Al2PAs in R3m, no. 160, +2.4% biaxial strain parallel to (0001), zero out-of-plane strain | DFT (PBEsol) | static relative permittivity 11
SnSeTe in P63mc, on the lattice of MoSeTe | DFT (PBEsol) (remark: doubtful) | N(E) within ~0.2 eV of EF 0.597 states/eV per atom
Ba2FeAl2O6 in C2/m | r2SCAN meta-GGA | largest local magnetic moment (spin contribution) 3.660 μB
Sn3SiO8 in C2/m, no. 12, under biaxial strain of +0.5% in the (001) plane | r2SCAN meta-GGA | a-axis lattice constant 9.164 Å | b-axis lattice constant 6.196 Å | lattice constant c 4.642 Å | density ρ 6.454 g/cm³ | average nearest-neighbor distance ⟨dNN⟩ 1.902 Å | minimum first-shell coordination distance d_min of Sn 1.999 Å
Fe3Sn in P63/mmc, spins alternating (0001) planes | PW91 | N(E) within ~0.2 eV of EF 0.946 states/eV per atom | largest local magnetic moment (spin contribution) 1.994 μB; vs observed: Fe3Sn (D0_19, P63/mmc): ordered moment 2.27 μB (for Fe, 77 K)
La2CoAlO6 in P4/mmm, no. 123 | DFT (PBE) | enthalpy of formation -2.8 eV/atom
Sn5Zn2O7 in C2/m, no. 12 | HSEsol | calculated bandgap 0.9 eV
AlB3N4 in P-4m2, no. 115, under biaxial strain of +3% in the (110) plane | DFT (PBE) | directionally averaged hole effective mass (harmonic mean) 0.742 mₑ | E(ε) − E(0) 22.84 meV per atom | mean in-plane stress (negative in compression) 17.42 GPa
Zn3HgSeTe3 in R3m, no. 160 | Stillinger-Weber (force field) | bulk modulus B 53 GPa
cubic perovskite AlBiO3 | DFT (PBE) | volume per atom 11 Å3/atom
SnPtS4, ultrathin sheet, uniaxially strained by +3% along a shortest lattice vector | BLYP (remark: doubtful) | directionally averaged hole effective mass (harmonic mean) 1.310 mₑ
CdZnIn4O8 in F-43m, no. 216 | DFT (PBEsol) | calculated bandgap 1.0 eV
CdZnGa4O8 in F-43m, no. 216 | GFN1-xTB (tight binding) | shear modulus (VRH average) 30.26 GPa | Hill Young's modulus EH 81.33 GPa | C11 111.4 GPa | C12 74.41 GPa | C44 42.07 GPa | polycrystalline Poisson's ratio ν (Hill average) 0.344
WMoTe4, ultrathin sheet, in-plane strain: +2%, biaxial | PBE0@PBE | electron affinity (EA) 3.2 eV
MoReS4, sheet | DFT (PBE) | vacuum work function 4.5 eV
awaruite (Ni3Fe) | DFT-LDA | net spin moment 1.2 μB/atom; vs observed: saturation moment per atom 1.22 μB (single crystal, 300 K, atomically ordered, volume magnetization)